First-principles data

Crystal; Case; Functional; Remark; Binding energy (positive if bound) relative to 2 separate atoms of interstitial F 4.8 Å into the amorphous SiO2, Fermi level at the VBM of amorphous HfO2 [eV]; E_B (bound if positive) relative to 2 separate interstitial F atoms at 4.8 Å in a-SiO2, for E_F = E_midgap(a-HfO2) [eV]
O vacancy with 2 added F atoms near the amorphous HfO2/amorphous SiO2 interface; 0.3 angstroms inside the HfO2 (amorphous) from interface 1; DFT-HSE06; "one site in one model; a lower structure may be missing; not checked against measurements"; 1.10; 5.55